Crystal & Symmetry & Case & Theory & Remark & Formation enthalpy [eV] \\
\hline
cubic Li-Pd-In compound Li2PdIn & F-43m, #216 & neutral vacant Li site (next to 4 In and 4 Li), vs. pure elements, 32 atoms/cell & PET-MAD-S 1.6 (machine-learned potential) & - & 0.82 \\
rock-salt ZrN & Fm-3m & neutral N vacancy, 32-atom cell, Zr-rich & PET-MAD-S 1.6 (machine-learned potential) & - & -0.97 \\
W2Se3Te & P-3m1 & neutral Te vacancy, 36-atom cell, from the pure elements & vdW-DF-cx & doubtful: it includes the strain energy of another functional's geometry & 2.05 \\
monoclinic Cd5ZnSSe5 & Pm, #6 & neutral Zn-on-Cd antisite (site 5 of 5), vs. pure elements, 24 atoms/cell & MACE-MPA-0+D3(BJ) (machine-learned potential) & - & -0.19 \\
rhombohedral In6GaSb7 (indium gallium antimonide) & R3m, #160 & neutral In-on-Sb antisite (site 5 of 7), vs. pure elements, 42 atoms/cell & DFT-LDA & doubtful: it includes the strain energy of another functional's geometry & 1.26 \\
trigonal Zr4Al2CO & P-3m1, #164 & neutral vacant O site, vs. pure elements, 32 atoms/cell & MACE-MPA-0 (machine-learned potential) & - & 4.37 \\
monoclinic Sc2AlN3 (scandium aluminum nitride) & P2/m, #10 & neutral vacant Sc site (site 3 of 3), vs. pure elements, 24 atoms/cell & GGA-PBEsol & doubtful: it includes the strain energy of another functional's geometry & 9.92 \\
monoclinic Ga6AlAs7 (gallium aluminum arsenide) & Cm, #8 & neutral vacant As site (site 6 of 7), vs. pure elements, 42 atoms/cell & SevenNet-l3i5+D3(BJ) (machine-learned potential) & - & 2.65 \\
tetragonal Ni2NH & P-4m2, #115 & neutral vacant N site, vs. pure elements, 32 atoms/cell & GGA-PBEsol & - & 0.70 \\
trigonal ZrSnS3Se & P3m1, #156 & neutral vacant Se site, vs. pure elements, 24 atoms/cell & PET-OMat-S+D3(BJ) (machine-learned potential) & - & 3.15 \\
YScSi2O7 & C2 & neutral O vacancy (site 1 of 4), 33-atom cell, from the pure elements & MACE-MPA-0+D3(BJ) (machine-learned potential) & - & 6.48 \\
cubic Mg4SnSiO8 & F-43m, #216 & neutral Si-on-Mg antisite, vs. pure elements, 28 atoms/cell & SevenNet-0 (machine-learned potential) & - & 3.67 \\
monoclinic Cu2GaAlO4 (copper gallium aluminum oxide) & C2/m, #12 & neutral vacant Al site, biaxially strained by +2.4% in the (10-10) plane, supercell of 32 atoms, pure-element chemical potentials & r²SCAN+rVV10 & doubtful: it includes the strain energy of another functional's geometry & 10.15 \\
tetragonal Au-Ga-Al compound AuGaAl & I-4m2, #119 & neutral Ga-on-Au antisite, biaxially strained by +4.5% in the (001) plane, supercell of 24 atoms, pure-element chemical potentials & rev-vdW-DF2 & doubtful: it includes the strain energy of another functional's geometry & 1.09 \\
orthorhombic HfZr3O8 (hafnium zirconium oxide) & Amm2, #38 & neutral vacant Zr site (site 1 of 2), vs. pure elements, 24 atoms/cell & GGA-PBEsol & doubtful & 17.05 \\
molybdenite (MoS2) & P6_3/mmc, #194 & neutral vacant S site, sulfur-rich, 24 atoms/cell & PET-OMat-S (machine-learned potential) & doubtful: it includes the strain energy of another functional's geometry & 2.83 \\